{"formula": "amorphous form of InGaZnO4", "case": "O atom (neighbours Zn at 2.02 Å (which has 4 O), In at 2.05 Å (5 O), In at 2.25 Å (5 O), In at 2.34 Å (6 O)), quenched, defect-free, sample ID 5, 1 eV broadening applied, energy calibrant: measured ZnO peak", "xc": "LAK with a full core hole on r²SCAN geometries", "remark": "such values missed their lab check; a learned potential made the glass", "onset of the O K-edge absorption (where the cross-section reaches 0.25 Mb) [eV]": 531.61, "centroid of the O K-edge absorption (over 528 to 548 eV) [eV]": 538.13, "peak energy of the O K-edge absorption (1st of 3 peaks) [eV]": 533.1, "peak energy of the O K-edge absorption (2nd of 3 peaks) [eV]": 537.1, "peak energy of the O K-edge absorption (3rd of 3 peaks) [eV]": 542.7}